{"formula": "Mg₂AsN₃", "sg": "Cmc2₁", "case": "+3.38% shear deformation between [100] and [001]", "xc": "PET-OMat-S (machine-learned potential)", "strain energy per atom [meV atom⁻¹]": 3.446, "shear stress τ [GPa]": 2.623}
{"formula": "Ti3Cu", "sg": "Pm-3m", "case": "+1% biaxial strain in the (110) plane", "xc": "SevenNet-0 (machine-learned potential)", "strain energy per atom [meV atom⁻¹]": 1.212, "average in-plane normal stress (+ tensile, − compressive) [GPa]": 1.238}
{"formula": "MgGeO3", "sg": "R3", "case": "-2.4% biaxial strain in the (0001) plane", "xc": "rigid-ion Morse (force field)", "strain energy per atom [meV atom⁻¹]": 16.29, "average in-plane normal stress (+ tensile, − compressive) [GPa]": -11.60}
{"formula": "P₄S₉", "sg": "P2₁/c", "case": "+1% [100] uniaxial strain", "xc": "PET-OMAD-S+D3(BJ) (machine-learned potential)", "strain energy per atom [meV atom⁻¹]": 0.146, "uniaxial stress (tension positive) [GPa]": 0.202}